{"formula": "IrSi", "sg": "Pnma", "case": "interstitial Sn", "xc": "RPBE on r2SCAN geometries", "remark": "not checked against measurements; it pushes an atom of Si off its site", "E_sol(Sn) vs. bulk Sn [eV]": 2.74}
{"formula": "cobalt monoaluminide", "sg": "Pm-3m", "case": "Br at a vacancy trap on the Al sublattice, Br coordinated by 8 Co and 6 Al, vacancy formation energy included, Br referenced to Br2 gas and removed Al to elemental Al", "xc": "RPBE on rescaled r2SCAN geometries", "remark": "not checked against measurements; run without spin, though r2SCAN would give the crystal moments", "solution energy E_sol excluding zero-point energy [eV]": 5.52, "ZPE-corrected solution energy (ZPE from r2SCAN) [eV]": 5.53}
{"formula": "purple gold", "sg": "Fm-3m", "case": "Rh_Au center, chemical-potential range limited by precipitation of the pure elements or by vacancies forming spontaneously, without other compounds as competing phases", "xc": "RPBE on r2SCAN geometries", "remark": "not checked against measurements", "solution energy of Rh under Au-rich conditions, relative to bulk Rh [eV]": -1.03, "solution energy of Rh under Al-rich conditions, relative to bulk Rh [eV]": -2.29}
{"formula": "tantalum nitride (Ta4N5)", "sg": "I4/m", "case": "Sc_i center", "xc": "DFT (r2SCAN)", "remark": "not checked against measurements", "E_sol(Sc) vs. bulk Sc [eV]": -1.65}
{"formula": "Ni2Si", "sg": "Pnma", "case": "interstitial Re", "xc": "RPBE on r2SCAN geometries", "remark": "not checked against measurements; it pushes an atom of Ni off its site", "E_sol(Re) vs. bulk Re [eV]": 3.61}
{"formula": "ditantalum carbide", "sg": "P-3m1", "case": "In_Ta center", "xc": "optB86b-vdW on r2SCAN geometries", "remark": "not checked against measurements", "solution energy of In relative to bulk In and bulk Ta [eV]": 3.33}
{"formula": "Nb2N", "sg": "P-31m", "case": "Cd on N's site, the lowest of the inequivalent sites", "xc": "DFT (r2SCAN)", "remark": "not checked against measurements", "solution energy of Cd relative to bulk Cd and N2 [eV]": 9.42}